According to r²SCAN+rVV10 with HSE06 band edges, YAlO3(110) [Pnma] grown on La2Si2O7(001) [P2_1/c] has an E_v(YAlO3) - E_v(La2Si2O7) of 0.36 eV and an E_c(YAlO3) - E_c(La2Si2O7) of 0.77 eV.
According to r²SCAN+rVV10, BeO(11-20) [P6_3mc] on top of VN(100) [Fm-3m] (remark: this method missed its lab check) has an electronic contribution to the film's out-of-plane dielectric constant of 2.95.
According to r²SCAN+rVV10, NbN(100) [Fm-3m] on top of BeS(100) [F-43m] has a d_min (film–substrate) of 1.61 Å and an interfacial dipole energy of -0.94 eV.
According to a dielectric-dependent hybrid with spin–orbit coupling, β-Al1.25Ga0.75O3/β-Ga2O3 (substrate: β-Al1.5In0.25Ga0.25O3(001)) (remark: this method failed a lab check: barrier for holes) has an E_v(β-Al1.25Ga0.75O3) - E_v(β-Ga2O3) of -0.195 eV.
According to r2SCAN, fluorine in an interstitial site at the 4H-SiC(0001)/Ti3SiC2(0001) interface (3.05×10¹⁴/cm²) (remark: the cell has a built-in field; a lone dopant may differ; an idealized interface; this method failed its lab check on Si and Ge) has an n-type SBH of 0.61 eV and a barrier height for hole injection from the contact of 1.99 eV.
At the r2SCAN level, Si(110) with a Pt3Sn overlayer shows an interface energy per unit area of -1.11 J/m2.
At the r²SCAN+rVV10 level, P6/mmm TaB2(0001) on P-3m1 Li2CeP2(0001) shows a d_min (film–substrate) of 2.48 Å and an interfacial dipole energy of 2.08 eV.
At the dielectric-dependent PBE0 level, the a-Zn0.6Ta0.4O1.6/GaN interface (remark: a learned potential made the glass) shows a theoretical insulator band gap of 5.231 eV.
According to r²SCAN+rVV10 with HSE06 band edges, I-42d ZnGeAs2(110) on Fm-3m SrF2(110) has an E_v(ZnGeAs2) - E_v(SrF2) of 5.65 eV and an E_c(ZnGeAs2) - E_c(SrF2) of -2.40 eV.
At the r²SCAN+rVV10 level, Sb2S3(100) [Pnma] on top of CaF2(110) [Fm-3m] shows a work of separation of 0.28 J/m2, a d_min (film–substrate) of 2.82 Å and an interfacial dipole energy of 0.63 eV.
According to r²SCAN with HSE06 band edges, BP(110) with a Ti2Pd overlayer (remark: this method failed its lab check) has a Schottky barrier to the conduction band of 1.39 eV and a Schottky barrier to the valence band of 0.56 eV.
According to r2SCAN, Ru2Si on CdSe(000-1) has an interface energy per unit area of 1.19 J/m2.